Simulation summary

Compound, System, Functional, Remark, Forward activation energy [eV], Energy of the transition state relative to the final state [eV], ΔE_rxn [eV]
"three-coordinated Si defect (2 × N, 1 × O neighbors) near the interface of Si(001) with Si₂N₂O", "3.4 Å into the amorphous Si2N2O from interface 2, total charge 0, reaction: Si-H + NH3 → Si-NH2 + H2", HSE06, one path at one site in one model; the bonds that change differ from those named; not checked against measurements, 2.48, 0.98, 1.50